Q: What does DFT (PBE) give for strontium hafnium zirconium oxide (Sr₂HfZrO₆) (space group P4/mcc)?
A: The relative energy E_rel (reference: I4/m ordering) is 0.104 meV per atom.